interfacial diffusion of Cl at the Rh(111)/TaN(0001) coincidence interface with N-terminated WC-type TaN, 16:13 coincidence cell, rotation angle 13.9°, TaN strained by 1.5% and 1.5%
functional: PBEsol
remark: the same calculation in r2SCAN missed its lab check; an idealized interface
diffusion barrier of the Cl_RhV_Rh pair along [-101]: 2.39 eV
diffusion barrier of the Cl_RhV_Rh pair along [1-21]: 2.39 eV